formula  system  functional  remark  result
methylated amorphous SiO₂ as a model for SiOCH, with 2.8 Si–CH₃ nm⁻² and 1.4 OH nm⁻²  MoCl5 adsorbed on a full inhibitor layer of (dimethylamino)trimethylsilane (bound by SiMe3(NMe2) + H* → SiC3H9* + C2H7N; 0.7 per nm²), surface cell area 1.45 nm², p = 10 Pa  transition-state theory on HSE06-D3(BJ)//r²SCAN+rVV10  not checked against measurements; one patch of a glass that a learned potential made; the slab may have a lower form; with estimated vibrations  base-10 logarithm of the equilibrium fractional coverage of the intact adsorbate at 400 °C, without reactions -7.9
β-Si3N4(0001) with 6.0 Cl and 6.0 NH per nm²  aniline adsorbed, 1.50 nm² cell, gas at 10 Pa  transition-state theory on optB88-vdW//r²SCAN+rVV10  not checked against measurements  base-10 logarithm of the equilibrium fractional coverage of the intact adsorbate at 250 °C, without reactions -8.2
bare Ru(0001) surface  HfCl4 adsorbed on a full inhibitor layer of benzotriazole (bound by benzotriazole → C6H5N3*; 1.9 per nm²), surface cell area 1.57 nm², p = 10 Pa  transition-state theory on r²SCAN+rVV10  not checked against measurements; with estimated vibrations  base-10 logarithm of the equilibrium fractional coverage of the intact adsorbate at 250 °C, without reactions 0.0
amorphous HfO₂ with 6.7 OH per 100 Å² of surface  dichlorobis(cyclopentadienyl)hafnium adsorbed on a full inhibitor layer of acetic acid (bound by AcOH + OH* → C2H3O2* + H2O; 6.7 per nm²), surface cell area 1.19 nm², p = 10 Pa  transition-state theory on ωB97M-V//r²SCAN+rVV10  not checked against measurements; one patch of a glass that a learned potential made; with estimated vibrations  base-10 logarithm of the equilibrium fractional coverage of the intact adsorbate at 250 °C, without reactions -4.4
bare W(110) surface  Hf(NO3)4 adsorbed on a full inhibitor layer of acetic acid (bound by AcOH → C2H3O2* + ½ H2; 7.4 per nm²), surface cell area 1.48 nm², p = 10 Pa  transition-state theory on r²SCAN+rVV10  not checked against measurements; the adsorbed precursor is ionized, so this holds only at about one per cell; with estimated vibrations  base-10 logarithm of the equilibrium fractional coverage of the intact adsorbate at 250 °C, without reactions -5.7